Calculated properties

formula; space group; case; functional; remark; result
C6H6Se4; P21, no. 4; 1.5 GPa; r2SCAN+D3(BJ); doubtful; directionally averaged hole effective mass (harmonic mean) 1.465 m_0
Ti2SiGeO8; I-4m2, no. 119; -; r²SCAN; -; incompressibility 237 GPa
Ni2GaS4; Fd-3m; -; PBEsol; -; incompressibility 107 GPa
silver copper indium telluride (AgCuIn2Te4); I-4, no. 82; -; PBEsol; -; formation energy -0.22 eV/atom
magnesium nickel oxide (Mg4NiO5); C2/m, no. 12; uud spin arrangement; r²SCAN; -; "largest atomic spin magnetic moment 1.623 μB; relative energy E_rel (ferromagnetic start = 0) 5.573 meV per Ni atom"
RbKSrCr2O8; R3m; +1.5% biaxial strain in the (0001) plane; r2SCAN+rVV10; doubtful; directionally averaged hole effective mass (harmonic mean) 2.841 m_0
GeFBr; C2/m; -; DD-PBE0; -; calculated lowest direct bandgap 4.355 eV
yttrium gold silicide (YAuSi); P63/mmc, no. 194; -; rev-vdW-DF2; -; formation energy -0.88 eV/atom
CS14; R-3m, no. 166; 4.5 GPa; HSE06+D3(BJ); without LO-TO splitting; highest optical phonon frequency at Γ 1564 cm-1
platinum arsenide (PtAs); P63/mmc, no. 194; -; HISS+SOC; -; atomic volume 17.2 Å3/atom
calcium zirconium tin oxide (Ca2ZrSnO6); Pmm2, no. 25; -; HISS; -; electron band mass 0.43 m_0
intermetallic Zr2NbFe2; Immm, no. 71; -; PET-OMat-S (machine-learned potential); -; "Voigt–Reuss–Hill shear modulus 32.67 GPa; Young's modulus (Voigt–Reuss–Hill average) 91.18 GPa; Voigt-Reuss-Hill Poisson ratio ν_VRH 0.396; aggregate compressional wave velocity VP 5.029 km/s; speed of sound (shear waves, polycrystal) 2.091 km/s; Debye temperature ΘD from the average sound velocity 272.8 K"
tantalum niobium chromium carbide (Ta3Nb2CrC6); P3m1, no. 156; -4.5% uniaxial strain parallel to [1-100]; PBEsol; -; net magnetic moment μ 0.12 μB per atom
Sn7SSe4Te2; R-3m; -; MACE-MPA-0 (machine-learned potential); -; "Voigt–Reuss–Hill shear modulus 20.31 GPa; Young's modulus (Voigt–Reuss–Hill average) 53.01 GPa; stiffness matrix element C11 71.47 GPa; stiffness matrix element C12 28.20 GPa; stiffness matrix element C13 37.43 GPa; stiffness matrix element C33 59.29 GPa"
intermetallic RhCo2; Fd-3m, no. 227; -; HSE06; -; calculated electronic band gap 0.00 eV
Sr3Sc4O9; R3; -; HLE16; doubtful; directionally averaged hole effective mass (harmonic mean) 3.033 m_0
intermetallic MoRhCo; P21/m, no. 11; -; MACE-MPA-0 (machine-learned potential); -; atomic volume 13.3 Å3/atom
SmMn2Sn2; I4/mmm; on the lattice of SmMn2Ge2; HISS; -; net magnetic moment μ 2.55 μB per atom
copper mercury titanium sulfide (Cu2HgTiS4); I-42m, no. 121; +1.5% uniaxial strain parallel to [100]; WC; -; atomic volume 20.0 Å3/atom
TiSi3C4; Amm2, no. 38; -; MN15-L; doubtful; electron band mass 0.42 m_0
calcium sulfide (CaS2); P-3m1, no. 164; -; LDA; doubtful: it includes the strain energy of another functional's geometry; formation energy -0.82 eV/atom
AgSbTe2; Amm2, no. 38; at the lattice parameters of AuSbTe2; PBEsol; -; "N(E) within ~0.2 eV of EF 0.422 states/eV per atom; Fermi-surface average of vF 6.891 10⁵ m/s"
Ag2GeS2Te; Cmc21; -; MS0; -; electron band mass 0.12 m_0
Sb2Al5P4As3; R3m, no. 160; -; MGGAC; -; calculated electronic band gap 0.00 eV